LAK ΔSCF on r²SCAN geometries run on a-In-Zn-O (cation ratio In:Zn = 1:2), O atom (neighbours Zn at 1.91 Å (which has 4 O), Zn at 1.98 Å (5 O), In at 2.06 Å (3 O); 1.89 Å from the defect) at an O vacancy with one H 4.2 Å away (charge -1; as H on metal; the missing O was bonded to 2 In and 2 Zn; the metals nearest to the vacant site are In at 1.6 Å, Zn at 2.0 Å, Zn at 2.5 Å, In at 3.1 Å and Zn at 3.3 Å) (remark: not checked against measurements; a learned potential made the glass; it may ionize in a larger cell; metals trap two of the electrons, and in HSE06 such forms are almost never as stable as charge +1; without the cell's charged background, about 0.2 eV higher per unit of positive charge) finished: XPS chemical shift ΔEb of the O 1s level relative to its mean in the defect-free film = -1.03 eV
r²SCAN+rVV10 run on hydroxyl-terminated monoclinic HfO2(-111) with 2.3 terminal and 2.3 bridged OH per nm², band of the antisymmetric C-H stretch of CH3 bonded to C (2 modes per cell) at the reacting site after the step O-H* + Si(nPr)Cl3 → O-Si(nPr)Cl2* + HCl, simulation cell of 1.3 nm² (remark: the product may have lower forms) finished: average length of the stretching bonds = 1.094 Å, interatomic force constant along the bond axis, from the Cartesian Hessian = 29.6 eV/Å²